Task: estimate the r2SCAN+rVV10 result for the reaction O-H* + HfCl4 → O-HfCl3* + HCl at a full inhibitor layer of butyl(dimethylamino)dimethylsilane (bound by SiMe2(nBu)(NMe2) + H* → SiC6H15* + C2H7N; 2.1 per nm²) on a-SiO2 with a surface OH coverage of 4.1 per nm² (simulation cell cross-section 1.45 nm²) (remark: not checked against measurements; an unconfirmed saddle; one patch of a glass that a learned potential made; the slab has a lower form).
Answer: saddle-point energy relative to the isolated reactants 0.06 eV, surface reaction barrier starting from the adsorbed state 0.86 eV and ΔETS = ETS(with inhibitor) − ETS(without inhibitor), best site on each surface 0.79 eV